crystal & symmetry & case & experiment & functional & remark & result \\
\hline
ZnCdCu2F8 & I422 & - & - & r2SCAN & - & magnetic moment 0.17 μB/atom \\
hafnium tungsten titanium oxide (HfWTi2O8) & Cmm2, no. 35 & - & - & PBE+U & - & density of states within about 0.4 eV of the Fermi level 0.239 states/eV per atom; spin polarisation near the Fermi level 44.54 %; largest spin moment on one atom 0.746 μB \\
ordered Mg2Sn0.5Si0.5O4 & F-43m, no. 216 & P at the O position (next to 1 Si), doped with 12.5% phosphorus & - & r2SCAN & - & lattice constant a 8.674 Å; mean distance from the doped site to its nearest neighbour 2.112 Å; change in volume per atom 12.10 % \\
yttrium indium nitride (YInN2) & I41/amd, no. 141 & (001) facet, thickness t = 4.6 Å & - & PBEsol & - & work function 3.80 eV \\
ordered Hf1.5Ti0.5CN & P4mm, no. 99 & - & - & PBE & - & lattice constant a 3.217 Å; lattice constant c 9.060 Å \\
face-centered cubic Ru (111) & - & thickness t = 6.5 Å & - & SevenNet-0 (machine-learned potential) & - & surface energy 2.65 J/m2 \\
vanadium molybdenum niobium oxide (VMo2NbO8) & Pmmm, no. 47 & Bi at the Mo position (site 1 of 2), doped with 25% bismuth & - & PBEsol & doubtful & net spin moment of the cell 5.31 μB; largest spin moment on one atom 1.371 μB \\
Si9C & R3m & N substituting for C, 1 in 4 & - & r2SCAN & doubtful & density of states within about 0.4 eV of the Fermi level 0.097 states/eV per atom \\
AlBN2 (11-20) & P3m1, no. 156 & thickness t = 5.7 Å & - & PBEsol+D3(BJ) & - & electron affinity 2.79 eV \\
Ba-Sr-Bi compound BaSrBi & I4/mmm, no. 139 & (100) facet, thickness t = 7.6 Å & - & PBEsol & - & surface energy 0.44 J/m2 \\
ZrTiSi2O8 & Pm & - & - & PET-OMat-S (machine-learned potential) & - & volume 19.9 Å³/atom \\
fluorite-type CoSi2 (111) & Fm-3m, no. 225 & thickness t = 15.3 Å & - & PBEsol & - & surface energy 1.69 J/m2 \\
ordered Hf0.75Zr0.25PI & P3m1, no. 156 & - & - & PBE+D3(BJ) & - & hole mass (harmonic mean over directions) 1.067 m_e; shear modulus (Hill average) 24.31 GPa; Young's modulus (Hill average) 58.51 GPa; elastic constant C11 98.28 GPa; elastic constant C12 21.42 GPa; elastic constant C13 7.66 GPa \\
ZrSiC2 (11-20) & P63mc, no. 186 & thickness t = 8.3 Å & - & optB88-vdW & - & electron affinity 2.67 eV \\
Ge2SbBiS5 & P3m1 & sheet, 2 layers & - & r²SCAN+rVV10 & doubtful & ionization potential 5.80 eV \\
Y2Si3N4O3 & P-421m & (100) surface, 11.4 Å film & - & PBE0@PBE & - & calculated band gap 3.62 eV \\
Ga4Se2STe3 & Cm & - & - & r²SCAN+D3(BJ) & - & calculated band gap 0.00 eV \\
spinel Rh2MgO4 & - & neutral Mg monovacancy, simulation box of 28 atoms & - & PBE & - & mean outward shift of the defect site's first shell of neighbours 0.172 Å; largest shift of a host atom 0.173 Å \\
hexagonal GaP (10-10) & - & thickness t = 13.4 Å & GaP (cubic, F-43m): electron affinity 4 eV & PBE & - & electron affinity 3.85 eV \\
Td-WSe2 & - & ultrathin sheet, number of layers: 1 & - & PBE+D3(BJ) & - & mean distance to the nearest neighbour 2.550 Å; height between the outermost atoms 3.788 Å; lattice constant a 3.264 Å; lattice constant b 5.903 Å \\
hexagonal GaInO3 (10-10) & P63/mmc, no. 194 & thickness t = 11.5 Å & - & PBE & - & electron affinity 4.83 eV \\
TiGeSi (001) & C2/c, no. 15 & thickness t = 6.5 Å & - & r²SCAN+rVV10 & - & density of states within about 0.2 eV of the Fermi level 0.886 states/eV per atom \\
indium arsenide (InAs) & - & (110)-oriented film, approximately 9 Å thick, with N on the outermost As sites & - & HSE03 & doubtful: the gap is so narrow that the bands may be crossed or inverted & calculated smallest direct gap 0.098 eV \\
ordered In0.5Ga0.5N & - & (11-20)-oriented film, roughly 8 angstroms thick, using the ordered phase's crystallographic axes, outermost indium atoms replaced by aluminum & - & PBEsol & - & ionization potential 5.45 eV \\
ordered CdS0.4Se0.4Te0.2 & Imm2, no. 44 & - & - & PET-OMAD-S (machine-learned potential) & without LO-TO splitting & highest zone-center phonon 272 cm-1 \\
barium platinum antimonide (BaPtSb) & P-6m2, no. 187 & Bi at the Sb position, 1 out of 8 & - & PBEsol & - & lattice constant a 4.558 Å; lattice constant c 4.876 Å; mean distance from the doped site to its 3 nearest neighbours 2.719 Å; change in volume per atom 0.637 % \\
Zn2CdS2Se (100) & I-4m2, no. 119 & thickness t = 4.0 Å & - & PBEsol & - & calculated band gap 2.22 eV \\
Hf2CN & P4/mmm, no. 123 & - & - & PBEsol & - & density of states within about 0.4 eV of the Fermi level 0.224 states/eV per atom \\
ordered CdGe0.5Si0.5O3 & R3, no. 146 & neutral Cd on the Ge site, simulation box of 40 atoms & - & r2SCAN & - & net spin moment of the cell 2 μB; largest spin moment on one atom 0.220 μB \\
calcium lead molybdenum oxide (CaPbMo2O8) & I-4, no. 82 & Ta at the Mo position (site 1 of 2), 1 out of 4 & - & PBEsol & - & lattice constant a 5.298 Å; lattice constant c 11.37 Å; mean distance from the doped site to its 4 nearest neighbours 1.870 Å; change in volume per atom -3.504 % \\
Pd3In2PCl & R3m & - & - & LDA & - & density of states within about 0.4 eV of the Fermi level 0.404 states/eV per atom \\
Cs3RbAs4O8 & Pm & - & - & PBEsol & - & electron effective mass 2.45 m_e \\